Computed values

Crystal; Space group; Functional; Result
Sc₄Ru₃Ga; No. 166; r²SCAN; "minimum Sc–Ru interatomic distance 2.70 Å; minimum Sc–Ga interatomic distance 2.83 Å"
Zn₂MnF₆; No. 146; r2SCAN+U; "minimum Zn–F interatomic distance 2.00 Å; minimum Mn–F interatomic distance 2.07 Å"
TiFe₂₂B₆; No. 225; r²SCAN; "minimum Fe–B interatomic distance 2.13 Å; smallest iron–iron separation d_min 2.31 Å; minimum Ti–Fe interatomic distance 2.62 Å"
YAt2Br; C2/m; r2SCAN+rVV10; "minimum Y–Br interatomic distance 2.81 Å; minimum Y–At interatomic distance 3.11 Å"
ZrAuAl₂; No. 123; r²SCAN; "minimum Au–Al interatomic distance 2.89 Å; minimum Zr–Al interatomic distance 2.89 Å"
ordered Pd₃In₀.₅Al₀.₅; No. 123; r²SCAN; "minimum Pd–Al interatomic distance 2.72 Å; smallest palladium–palladium separation d_min 2.72 Å; minimum Pd–In interatomic distance 2.79 Å"
Ti₂PdIn; No. 11; r²SCAN; "smallest titanium–titanium separation d_min 2.82 Å; minimum Pd–In interatomic distance 2.83 Å"
Ca₅InSi₂; No. 140; r²SCAN; "smallest silicon–silicon separation d_min 2.43 Å; minimum Ca–Si interatomic distance 3.09 Å; minimum Ca–In interatomic distance 3.36 Å"
C₂₀H₁₈CoN₆O₁₀; No. 2; r2SCAN+rVV10; "minimum O–H interatomic distance 0.98 Å; minimum C–H interatomic distance 1.08 Å; minimum N–H interatomic distance 1.08 Å; minimum C–O interatomic distance 1.22 Å; minimum C–N interatomic distance 1.33 Å; smallest carbon–carbon separation d_min 1.38 Å"
LiPuI₄; No. 10; r2SCAN+rVV10; "minimum Li–I interatomic distance 3.02 Å; minimum Pu–I interatomic distance 3.05 Å"
HoCrO₄Br; No. 12; r²SCAN; "minimum Cr–O interatomic distance 1.62 Å; minimum Ho–O interatomic distance 2.29 Å; minimum Ho–Br interatomic distance 2.84 Å"
CsRuP₄O₁₂; No. 4; r²SCAN; "minimum P–O interatomic distance 1.46 Å; minimum Ru–O interatomic distance 2.02 Å; minimum Cs–O interatomic distance 2.96 Å"
Ba₃ScU₂O₉; No. 8; r2SCAN+U; "minimum Sc–O interatomic distance 2.05 Å; minimum U–O interatomic distance 2.14 Å; minimum Ba–O interatomic distance 2.84 Å"
Ca2PdZn3Al4; P-4m2; r²SCAN; "minimum Pd–Al interatomic distance 2.52 Å; minimum Zn–Al interatomic distance 2.52 Å; minimum Ca–Zn interatomic distance 3.19 Å"
Li3Cu4F12; Im-3; r²SCAN; "minimum Li–F interatomic distance 1.96 Å; minimum Cu–F interatomic distance 1.97 Å"
LaCu₂Ge₂; No. 129; r²SCAN; "minimum Cu–Ge interatomic distance 2.44 Å; minimum La–Ge interatomic distance 3.24 Å"
Y2RhPd; P4/mmm; r²SCAN; "minimum Y–Pd interatomic distance 2.99 Å; minimum Y–Rh interatomic distance 2.99 Å"
CdFeCr₄S₈; No. 216; r²SCAN; "minimum Fe–S interatomic distance 2.35 Å; minimum Cr–S interatomic distance 2.40 Å; minimum Cd–S interatomic distance 2.46 Å"
CeZrSe₄; No. 12; r2SCAN+rVV10; "minimum Zr–Se interatomic distance 2.68 Å; minimum Ce–Se interatomic distance 2.84 Å"
Zr6RuIn2; P-62m; r²SCAN; "minimum Zr–Ru interatomic distance 2.66 Å; minimum Zr–In interatomic distance 3.05 Å"
K₂Li₂CeS₄; No. 12; r²SCAN; "minimum Li–S interatomic distance 2.42 Å; minimum Ce–S interatomic distance 2.73 Å; minimum K–S interatomic distance 3.28 Å"
C15H13BrCl2N2O3; P-1; r2SCAN+rVV10; "minimum H–N interatomic distance 1.02 Å; minimum H–O interatomic distance 1.05 Å; minimum C–H interatomic distance 1.08 Å; minimum C–O interatomic distance 1.22 Å; minimum C–N interatomic distance 1.34 Å; smallest carbon–carbon separation d_min 1.38 Å"
Rh₂Be₇; No. 63; r²SCAN; "smallest beryllium–beryllium separation d_min 2.07 Å; minimum Rh–Be interatomic distance 2.40 Å"
Ni₄IrCu₄; No. 139; r²SCAN; "smallest copper–copper separation d_min 2.49 Å; smallest nickel–nickel separation d_min 2.51 Å; minimum Ni–Ir interatomic distance 2.52 Å"
ordered Hf₀.₅Ti₁.₅Al; No. 164; r²SCAN; "minimum Ti–Al interatomic distance 2.66 Å; minimum Hf–Ti interatomic distance 2.83 Å"
MnI₂·2H₂O; No. 12; r2SCAN+U+rVV10; "minimum O–H interatomic distance 0.97 Å; minimum Mn–O interatomic distance 2.11 Å; minimum H–I interatomic distance 2.59 Å"
LaAu4Al; Cmmm; r²SCAN; "minimum Au–Al interatomic distance 2.68 Å; minimum La–Au interatomic distance 3.16 Å"
ScNiSb; No. 194; r²SCAN; "minimum Ni–Sb interatomic distance 2.49 Å; minimum Sc–Ni interatomic distance 2.77 Å; minimum Sc–Sb interatomic distance 2.96 Å"
CaFePdAs2; I-4m2; r²SCAN; "minimum Fe–As interatomic distance 2.47 Å; minimum Pd–As interatomic distance 2.47 Å; minimum Ca–As interatomic distance 3.24 Å"
CaZrCo₄P₄; No. 123; r²SCAN; "minimum Co–P interatomic distance 2.19 Å; minimum Zr–P interatomic distance 2.91 Å; minimum Ca–P interatomic distance 2.94 Å"
Ba4LuRe2O12; R-3m; r²SCAN; "minimum Re–O interatomic distance 1.83 Å; minimum Lu–O interatomic distance 2.19 Å; minimum Ba–O interatomic distance 2.81 Å"
Sr₂PdPt₄Ge₃; No. 115; r²SCAN; "minimum Pt–Ge interatomic distance 2.43 Å; minimum Pd–Pt interatomic distance 2.63 Å; minimum Sr–Pt interatomic distance 3.25 Å"